monoclinic HfO2 (space group P21/c), interstitial H, net spin 1 μB at charge 0 and 0 μB at charge -1 / r2SCAN (remark: one charge is never the lowest (negative U); such barriers missed their lab check, and real ones can be far lower) / classical capture barrier from the configuration-coordinate curves (electron capture at charge 0) 0.09 eV / Marcus capture barrier (electron capture at charge 0) 0.12 eV